Q: What does B3LYP-D4/C-PCM give for the second transition state in the aqueous oxidation of the Si-Ge bond of SiH(OH)2-GeH3 (a cluster model of SiGe) by H2O2 with HCl (3 further explicit waters, etchant at 1 mol/L, its parts already together, multistep oxidation; at this point: H transfer)?
A: The length of the Si–Ge bond to the leaving group is 2.406 angstrom and the magnitude of the unstable-mode frequency is 403 cm⁻¹.